Simulation summary

We ran RPBE//r2SCAN+rVV10 on the etch step *InF2 + *O + HF(g) + HF(g) → *InF2-F + *O-H + HF(g) (HF splitting its H-F bond over InF2 and O, with a second HF as the proton's relay) on fluorinated (111)-oriented bixbyite In2O3 surface with 3.4 × 10¹⁴ bridging F atoms/cm² (1.78 nm² surface cell) (remark: not checked against measurements; no saddle was found; the barrier from the intact adsorbed state is unknown) and found that its effective activation energy Ea,eff (largest rise from any state to any subsequent state, desorption included) is 0.46 eV.
When the H-O pair (H_i–O_i) in m-HfO2 (charge +1, at a 3-fold site of O, C1 symmetry, local vibrational mode: the highest of 4, mainly a stretch of O-H) is calculated with r²SCAN (remark: the neighbours' giving way would lower it by roughly 2%), the v = 0 → 1 transition wavenumber in this mode's one-dimensional anharmonic potential is 3328 cm⁻¹, the anharmonic first-overtone frequency is 6448 cm⁻¹, the anharmonic fundamental ν01 after H → D isotopic substitution is 2461 cm⁻¹, the frequency ratio r = ω_H/ωD including anharmonicity is 1.353 and the relative anharmonic shift from the harmonic wavenumber is -5.6 %.
When diffusion of the Sc_Ga-V_Ga complex in wurtzite GaN in P63mc (path: the lowest for long-range travel within one plane, charge -3) is calculated with HSE (remark: not checked against measurements), the diffusion barrier is 2.33 eV.
We ran harmonic transition-state theory on rev-vdW-DF2 on the reaction RuF2* + H* → RuF* + HF* on Ru(0001) (remark: this method missed its lab check on barriers; a lower path, on which other bonds change too, may exist; a lower minimum than the products' lies just after the saddle) and found that its log₁₀(k_−1/s⁻¹), reverse step, per site with θ = 1 for each reacting adsorbate, T = 300 °C is 6.8.
We ran ωB97M-V//ωB97X-D3(BJ) on the gas-phase dissociative electron attachment e⁻ + CrO2F2 → CrOF2⁻ + O (remark: not checked against measurements; unsure, as CCSD(T) disagrees; the double hybrid and the other functionals disagree) and found that its thermodynamic threshold (T = 0 K) is 0.98 eV.
We ran r2SCAN+rVV10 on Al0.83Sc0.17N in the NaCl (B1) structure containing 4.17% yttrium on the metal sites (0 GPa, Al38Sc8Y2N48 quasirandom supercell, single configuration) and found that its volume/cation is 18.19 Å^3.
We ran r2SCAN ΔSCF on r2SCAN+rVV10 geometries on a Si atom (in Cl5Si2; bonded to 2 Cl and Si, and to 3 Cu of the surface) of reacted Si2Cl6 (split into Cl5Si2 (on Cu) and Cl (on Cu)) on bare Cu(111) surface (1.14 nm⁻² coverage) (remark: its lab check passed, but had no case like this; other products may be lower) and found that its Si 2p3/2 core-level binding energy relative to EF (calibrated against one experimental peak) is 100.96 eV.
When cubic InCd3 in Pm-3m (r²SCAN geometry) is calculated with HSE06 + Boltzmann transport with a constant relaxation time (remark: the same calculation in r2SCAN missed its lab check on Hall coefficients for a constant mean free path; the lattice has imaginary phonons at 295 K in one or more functionals), the ordinary low-field Hall coefficient RH at 295 K (negative for electrons) is -0.662 ×10⁻¹⁰ m³/C.
When the formation of the CO⁺/Co(NO)⁻ ion pair in electron collisions with free Co(CO)(NO) molecules is calculated with ωB97M-V//ωB97X-D3(BJ) (remark: not checked against measurements; spin-contaminated), the thermodynamic threshold (T = 0 K) is 14.52 eV.
When a C atom (in C4H12NSi; bonded to 3 H and C; one of 2 alike) of reacted SiH2(NEt2)2 (split into C4H12NSi (on O) and C4H10N (on Si)) on dehydrated a-SiO2 surface carrying free OH groups (1.4 per nm²) alongside strained, exposed Si atoms (0.69 nm⁻² coverage) is calculated with PBEsol ΔSCF on r2SCAN+rVV10 geometries (remark: its lab check passed, but had no case like this; one small patch, and a learned potential made the glass; the surface is metastable, as it has a lower form; other products may be lower), the C 1s BE (vs. E_vac of the adsorbate-free surface, one-point calibration to experiment) is 290.47 eV.
When gas-phase ligand exchange between RhCl(CO)2 and AlH3 to form RhH(CO)2 and AlH2Cl is calculated with ωB97M-V//ωB97X-D3(BJ), the ratio of the Eckart tunneling-corrected to the uncorrected rate constant for the highest TS at 100 °C is 1, the ratio of the Eckart tunneling-corrected to the uncorrected rate constant for the highest TS at 200 °C is 1, the ratio of the Eckart tunneling-corrected to the uncorrected rate constant for the highest TS at 300 °C is 1 and the ratio of the Eckart tunneling-corrected to the uncorrected rate constant for the highest TS at 400 °C is 1.
We ran HSE06 on r2SCAN+rVV10 geometries on a Pca2_1 ZrO2 (011) slab in vacuum (8 cation layers) (polar direction c, 38 Å² surface cell with 1 H⁺ attached to the negative face and 1 Cl⁻ to the positive face) (remark: not checked against measurements; rough, as the bare film leaves this phase) and found that its E_ads per charge pair put on the faces of the bare film by taking up HCl (negative if favourable) is -0.957 eV.
We ran a mean-field microkinetic model on r2SCAN+rVV10//rev-vdW-DF2 (worse than guessing on published processes) on thermal atomic layer deposition of Mo on Mo(110) using Mo((CH3)3CN)2(N(CH3)2)2 followed by Al(CH3)3 (doses: 10 Pa for 2 s then 100 Pa for 10 s, with 5 s purges) (remark: this model missed its lab check; the model has no sink for the precursor's carbon, so any that stays limits growth; saturation is unsure, as dense layers rebuild the surface; no growth of Mo, with solid C favoured; that may be false, as this functional puts deposition too far uphill; not yet steady) and found that its net Mo atom uptake per ALD cycle at 400 °C is 0.00 atoms/nm².
When the dissociation of adsorbed AlHF2 into adsorbed AlHF and F on Ir(111) is calculated with harmonic transition-state theory on r2SCAN+rVV10//rev-vdW-DF2 (remark: the same calculation in rev-vdW-DF2 missed its lab check on barriers; a bond is so stretched that an adsorbate may be little more than its pieces; the barrier may be too low, as DFT didn't follow the whole path; the barrier may be far too high, as the path may not begin at the reactant's lowest pose), the log10(kf/s⁻¹) at 200 °C is -15.8, the log10(kf/s⁻¹) at 300 °C is -10.8, the log10(kf/s⁻¹) at 400 °C is -7.4 and the log₁₀(k_−1/s⁻¹), reverse step, per site with θ = 1 for each reacting adsorbate, T = 300 °C is -0.8.
We ran rev-vdW-DF2 on a bilayer of α-In2Se3-type Ga2Se3 (fourfold side down) sliding from AbBcA BaAcB to AbBcA CbBaC stacking (stacking listed bottom to top, anions in uppercase) (remark: not checked against measurements) and found that its lattice parameter fixed to that of the isolated monolayer is 3.808 angstrom.
When monoclinic P21/c Hf0.25Zr0.75O2 doped with 3.12% Ce on the cation sites (0 GPa, Zr24Hf7CeO64 quasirandom supercell, single configuration) is calculated with HSE06 on r2SCAN+rVV10 geometries (remark: not checked against measurements), the calculated Eg (counting any defect levels) is 4.10 eV.